Computed values

* Hf2ZrVN4 [Pmmm, #47], in the Hf2ZrTiN4 lattice: r2SCAN density of states within about 0.2 eV of the Fermi level 0.290 states/eV per atom, spin polarisation near the Fermi level 2.81 %, largest spin moment on one atom 2.086 μB
* Y3NiAl3Ge2 [P-62m, #189]: HSE06 density of states within about 0.2 eV of the Fermi level 0.404 states/eV per atom
* W2MnSe4Te2 [P3m1, #156]: optB88-vdW (remark: not the ground state) density of states within about 0.2 eV of the Fermi level 0.305 states/eV per atom, spin polarisation near the Fermi level -14.13 %, largest spin moment on one atom 1.773 μB
* CaY2InS [P4/mmm, #123]: PBEsol+SOC density of states within about 0.2 eV of the Fermi level 0.428 states/eV per atom
* MoP [P-6m2, #187], +1.5% (0001) biaxial strain: LDA density of states within about 0.2 eV of the Fermi level 0.453 states/eV per atom, mean Fermi velocity 5.544 10⁵ m/s
* ZnSn [C2/m, #12]: HSE06 (remark: doubtful: differences from other cells or methods may come from unequal k-meshes, smearings or other settings) density of states within about 0.2 eV of the Fermi level 0.348 states/eV per atom, mean Fermi velocity 13.74 10⁵ m/s
* TaIrCu [Cmcm, #63]: optB88-vdW density of states within about 0.2 eV of the Fermi level 0.400 states/eV per atom
* La2AgGa3 [P3m1]: PBEsol density of states within about 0.2 eV of the Fermi level 0.304 states/eV per atom, shear modulus (Hill average) 36.66 GPa, Young's modulus (Hill average) 93.29 GPa, elastic constant C11 125.9 GPa, elastic constant C12 57.30 GPa, elastic constant C13 49.34 GPa
* MgZrGa6 [P4/mmm]: optB86b-vdW density of states within about 0.2 eV of the Fermi level 0.361 states/eV per atom
* Ta2WGe2Si4 [C222]: HSE06 density of states within about 0.2 eV of the Fermi level 0.150 states/eV per atom
* Ca2Mg2Au4AlGa [C222]: SCAN (remark: doubtful) density of states within about 0.2 eV of the Fermi level 0.421 states/eV per atom
* CoSi2 [I4/mcm], at 1.5 GPa: PBEsol density of states within about 0.2 eV of the Fermi level 0.340 states/eV per atom